First-principles data

crystal	space group	case	theory	result	experimental value
cubic zinc monosulfide	-	-	r2SCAN	D_calc 4.13 g/cm³; energy above the lowest-energy combination of other phases -601 meV/atom; energy of cohesion 3.18 eV per atom	density = 4 g/cm³ (sphalerite, natural, 1.18 wt% Fe), cohesive energy = 609 kJ/mol (zinc blende)
LiIrGa	P6₃/mmc	(11-20)-oriented surface	r2SCAN	work function 3.86 eV	-
barium metaniobate (BaNb₂O₆)	Pbam	-	HSE06	total magnetic moment per atom 0.00 μ_B/atom	-
Pd₄Cu₃Si	I4/mmm	(001)-oriented surface	r2SCAN	E_surf 1.72 J m-2	-
Ni₆InTe₂	I-4m2	-	r2SCAN+rVV10	shear modulus of elasticity 37 GPa; Young's modulus (Y) 101 GPa	-
NiAl2	Fm-3m	-	r2SCAN	D_calc 4.17 g/cm³; energy above the lowest-energy combination of other phases 89 meV/atom; energy of cohesion 4.39 eV per atom; density of states at the Fermi level 0.42 per eV per atom	-
CrCu₃Si₈P₁₂	P1	-	r2SCAN	theoretical bandgap 0.19 eV	-
Li₂SrSnTe₄	I-42m	-	HSE06	theoretical direct band gap 1.15 eV; theoretical band gap with SOC 1.14 eV	-